Simulation summary

BeZnGe2N4 (I-4, #82), p-type conduction by HSE06+SOC -> (S²σ/τ)_max at T = 300 K subject to abs(S) ≥ 100 μV/K 18 ×10¹⁰ W/(m K² s)
BN (F-43m), holes by r2SCAN+SOC -> (PF/τ)_max (300 K) 20 ×10¹⁰ W/(m K² s), (PF/τ)_max (600 K) 54 ×10¹⁰ W/(m K² s), (PF/τ)_max (900 K) 95 ×10¹⁰ W/(m K² s)
Mo3Bi10O24 (C2, #5), electrons as charge carriers by HSE06+SOC -> (PF/τ)_max (300 K) 4.6 ×10¹⁰ W/(m K² s), (PF/τ)_max (600 K) 7.0 ×10¹⁰ W/(m K² s), (PF/τ)_max (900 K) 7.6 ×10¹⁰ W/(m K² s)
La2SrS2F4 (I4/mmm, #139), p-type conduction by r2SCAN+SOC -> (PF/τ)_max (300 K) 8.1 ×10¹⁰ W/(m K² s), (PF/τ)_max (600 K) 31 ×10¹⁰ W/(m K² s), (PF/τ)_max (900 K) 57 ×10¹⁰ W/(m K² s)
InScO3 (Pnma, #62), electrons as charge carriers by r2SCAN+SOC -> (PF/τ)_max (300 K) 2.7 ×10¹⁰ W/(m K² s), (PF/τ)_max (600 K) 7.5 ×10¹⁰ W/(m K² s), (PF/τ)_max (900 K) 13 ×10¹⁰ W/(m K² s)
NaBa4CuO10C2 (I-42m, #121), electrons as charge carriers by r2SCAN+SOC -> (PF/τ)_max (300 K) 7.3 ×10¹⁰ W/(m K² s), (PF/τ)_max (600 K) 13 ×10¹⁰ W/(m K² s), (PF/τ)_max (900 K) 17 ×10¹⁰ W/(m K² s)
In2ZnAg2S5 (Cm, #8), p-type conduction by HSE06+SOC -> (PF/τ)_max (300 K) 7.1 ×10¹⁰ W/(m K² s), (PF/τ)_max (600 K) 13 ×10¹⁰ W/(m K² s), (PF/τ)_max (900 K) 18 ×10¹⁰ W/(m K² s)
m-HfO2, p-type conduction by HSE06+SOC -> (PF/τ)_max (300 K) 15 ×10¹⁰ W/(m K² s), (PF/τ)_max (600 K) 29 ×10¹⁰ W/(m K² s), (PF/τ)_max (900 K) 41 ×10¹⁰ W/(m K² s)
BaLiBS3 (P2_1/c, #14), electrons as charge carriers by r2SCAN+SOC -> (PF/τ)_max (300 K) 3.7 ×10¹⁰ W/(m K² s), (PF/τ)_max (600 K) 9.5 ×10¹⁰ W/(m K² s), (PF/τ)_max (900 K) 16 ×10¹⁰ W/(m K² s)
Sr3SiO5 (I4/mcm, #140), p-type conduction by r2SCAN+SOC -> (PF/τ)_max (300 K) 51 ×10¹⁰ W/(m K² s), (PF/τ)_max (600 K) 72 ×10¹⁰ W/(m K² s), (PF/τ)_max (900 K) 81 ×10¹⁰ W/(m K² s)
Bi2Pt2O7 (Fd-3m), holes by HSE06+SOC -> (PF/τ)_max (300 K) 4.4 ×10¹⁰ W/(m K² s), (PF/τ)_max (600 K) 12 ×10¹⁰ W/(m K² s), (PF/τ)_max (900 K) 21 ×10¹⁰ W/(m K² s)
AlInS3 (Cmc2_1, #36), electrons as charge carriers by r2SCAN+SOC -> (PF/τ)_max (300 K) 8.4 ×10¹⁰ W/(m K² s), (PF/τ)_max (600 K) 25 ×10¹⁰ W/(m K² s), (PF/τ)_max (900 K) 39 ×10¹⁰ W/(m K² s)